crystal	theory	remark	result
crystalline AgHf on amorphous Al2O3 with 2 O/nm² between them	DFT (r2SCAN)	a learned potential made the glass; this method failed its lab check	gate electrode EWF 3.638 eV
largely disordered Al3Pt on amorphous HfO2	DFT (r2SCAN)	a learned potential made the glass; this method failed its lab check	gate electrode EWF 3.474 eV
a-HfO₂ covered by largely disordered Zn₃Hf, interfacial oxygen 4.5 nm⁻²	DFT (r2SCAN)	a learned potential made the glass; this method failed its lab check	gate electrode EWF 3.917 eV
a-HfO₂ covered by AlW	DFT (r2SCAN)	a learned potential made the glass; this method failed a lab check: effective work function on HfO₂	gate electrode EWF 3.657 eV
a-Al₂O₃ covered by crystalline Mo₃Ti, interfacial oxygen 4.5 nm⁻²	DFT (r2SCAN)	a learned potential made the glass; this method failed its lab check	gate electrode EWF 4.252 eV
a-ZrO₂ covered by Cd₃Al	DFT (r2SCAN)	a learned potential made the glass; this method failed a lab check: effective work function on HfO₂	gate electrode EWF 3.697 eV
a-HfO₂ covered by crystalline HfAlN₂, interfacial oxygen 7 nm⁻²	DFT (r2SCAN)	a learned potential made the glass; this method failed its lab check	gate electrode EWF 5.558 eV
Bi on amorphous Al2O3	DFT (r2SCAN)	a learned potential made the glass; this method failed a lab check: effective work function on HfO₂	gate electrode EWF 4.315 eV
a-HfSiO₄ covered by ReSi₃	DFT (r2SCAN)	a learned potential made the glass; this method failed a lab check: effective work function on HfO₂	gate electrode EWF 4.239 eV
NbW on amorphous Al2O3	DFT (r2SCAN)	a learned potential made the glass; this method failed a lab check: effective work function on HfO₂	gate electrode EWF 3.908 eV
a-Al₂O₃ covered by In₃Ni	DFT (r2SCAN)	a learned potential made the glass; this method failed a lab check: effective work function on HfO₂	gate electrode EWF 4.025 eV
a-Al₂O₃ covered by Rh₃Cr	DFT (r2SCAN)	a learned potential made the glass; this method failed a lab check: effective work function on HfO₂	gate electrode EWF 4.700 eV
a-SiO₂ covered by Sb₃Fe	DFT (r2SCAN)	a learned potential made the glass	gate electrode EWF 4.407 eV; work function of the metal surface exposed by separating the interface 4.404 eV; ideal work of separation with unrelaxed surfaces 0.038 J m-2
a-ZrO₂ covered by crystalline Ta₃WN₄	DFT (r2SCAN)	a learned potential made the glass; this method failed its lab check	gate electrode EWF 4.167 eV
crystalline VZrN2 on amorphous Al2O3 with 7 O/nm² between them	DFT (r2SCAN)	a learned potential made the glass; this method failed its lab check	gate electrode EWF 5.661 eV
largely disordered Hf3Ba on amorphous Al2O3	DFT (r2SCAN)	a learned potential made the glass; this method failed its lab check	gate electrode EWF 2.913 eV
CaPb on amorphous HfO2	DFT (r2SCAN)	a learned potential made the glass; this method failed a lab check: effective work function on HfO₂	gate electrode EWF 3.299 eV
a-Al₂O₃ covered by Zr₃W	DFT (r2SCAN)	a learned potential made the glass; this method failed a lab check: effective work function on HfO₂	gate electrode EWF 3.526 eV
a-HfO₂ covered by crystalline Ti₃MoC₄, interfacial oxygen 2 nm⁻²	DFT (r2SCAN)	a learned potential made the glass; this method failed its lab check	gate electrode EWF 5.416 eV
W3Pb on amorphous Al2O3	DFT (r2SCAN)	a learned potential made the glass; this method failed a lab check: effective work function on HfO₂	gate electrode EWF 4.300 eV
a-Al₂O₃ covered by largely disordered NiZr, interfacial oxygen 2 nm⁻²	DFT (r2SCAN)	a learned potential made the glass; this method failed its lab check	gate electrode EWF 3.456 eV
a-Al₂O₃ covered by Nb₃Al	DFT (r2SCAN)	a learned potential made the glass; this method failed a lab check: effective work function on HfO₂	gate electrode EWF 3.917 eV
crystalline Pt3Au on amorphous HfSiO4	DFT (r2SCAN)	a learned potential made the glass; this method failed its lab check	gate electrode EWF 5.652 eV
a-Al₂O₃ covered by Pb₃Cu	DFT (r2SCAN)	a learned potential made the glass; this method failed a lab check: effective work function on HfO₂	gate electrode EWF 4.073 eV